GGA-PBEsol run on La3Tl2Zn (space group P-3m1) finished: computed band gap = 0.0 eV